First-principles data

orthorhombic HfZr3CN3 (Amm2) / r2SCAN / volume 12.2 Å³/atom
ScTaB2 (Pmn21) / PET-MAD-S 1.6 (machine-learned potential) / volume 12.0 Å³/atom